First-principles data

[r2SCAN] cubic BAs, complex formed by a Be-for-B substitution and an interstitial H atom, charge 0 (remark: such values missed their lab check, which had only other elements; one k-point can split like atoms by about 0.3 eV): initial-state B 1s binding-energy shift from the perfect crystal (mean over 2 atoms 3.1 Å from the defect's centre, the lower in value of 2 sorts there) = 0.01 eV, initial-state B 1s binding-energy shift from the perfect crystal (mean over 2 atoms 3.1 Å from the defect's centre, the higher in value of 2 sorts there) = 0.10 eV, initial-state B 1s binding-energy shift from the perfect crystal (one atom 3.4 Å from the defect's centre) = 0.33 eV, initial-state B 1s binding-energy shift from the perfect crystal (one atom 3.5 Å from the defect's centre) = -0.02 eV, initial-state B 1s binding-energy shift from the perfect crystal (mean over 3 atoms 3.8 Å from the defect's centre) = -0.07 eV